Calculated properties

## bare Ru(0001), HfCl4 adsorbed on a full inhibitor layer of octylphosphonic acid (bound by OctPO3H2 → PC8H18O3* + ½ H2; 5.7 per nm²), 1.57 nm² cell
transition-state theory on optB88-vdW//r2SCAN+rVV10 results
remark: not checked against measurements; with estimated vibrations
log10 of the molecular desorption rate constant in s⁻¹ at 150 °C: 11.7
log10 of the molecular desorption rate constant in s⁻¹ at 250 °C: 12.6

## amorphous SiO2 with 4.1 OH/nm², H2 adsorbed on a full inhibitor layer of dichlorodimethylsilane (bound by SiMe2Cl2 + H* → SiC2H6Cl* + HCl; 2.8 per nm²), 1.45 nm² supercell
transition-state theory on HSE06-D3(BJ)//r2SCAN+rVV10 results
remark: r2SCAN+rVV10 missed its lab check on layers' densities and losses; one patch of a glass that a learned potential made; the slab has a lower form
log10 of the molecular desorption rate constant in s⁻¹ at 150 °C: 12.7
log10 of the molecular desorption rate constant in s⁻¹ at 250 °C: 12.7
log10 of the molecular desorption rate constant in s⁻¹ at 350 °C: 12.7
log10 of the molecular desorption rate constant in s⁻¹ at 450 °C: 12.6

## pristine TiN(100), Mo(CO)6 adsorbed on a full inhibitor layer of 1-octanethiol (bound by OctSH → C8H17S* + ½ H2; 5.6 per nm²), less one molecule per cell,, 1.78 nm² supercell
transition-state theory on r2SCAN+rVV10 results
remark: not checked against measurements; its electronic state is in doubt; the reference layer relaxed to a lower form; with estimated vibrations
log10 of the molecular desorption rate constant in s⁻¹ at 150 °C: 12.5

## clean Cu(111), tricarbonyl(1,3-cyclohexadiene)ruthenium adsorbed on a full inhibitor layer of aniline (bound by aniline → C6H6N* + ½ H2; 5.4 per nm²), less one molecule per cell,, 1.48 nm² supercell
transition-state theory on optB88-vdW//r2SCAN+rVV10 results
remark: not checked against measurements; with estimated vibrations
log10 of the molecular desorption rate constant in s⁻¹ at 150 °C: 11.5
log10 of the molecular desorption rate constant in s⁻¹ at 250 °C: 12.8

## clean W(110), W(CO)6 adsorbed on a full inhibitor layer of butanethiol (bound by BuSH → C4H9S* + ½ H2; 6.1 per nm²), less one molecule per cell,, 1.48 nm² supercell
transition-state theory on rev-vdW-DF2//r2SCAN+rVV10 results
remark: not checked against measurements; the reference layer relaxed to a lower form; with estimated vibrations
log10 of the molecular desorption rate constant in s⁻¹ at 150 °C: 12.4

## amorphous HfO2 with 6.7 OH/nm², tetrakis(dimethylamido)hafnium adsorbed on a full inhibitor layer of butanoic acid (bound by nPrCOOH + OH* → C4H7O2* + H2O; 5.0 per nm²), 1.19 nm² supercell
transition-state theory on r2SCAN+rVV10 results
remark: not checked against measurements; one patch of a glass that a learned potential made; with estimated vibrations
log10 of the molecular desorption rate constant in s⁻¹ at 150 °C: 12.1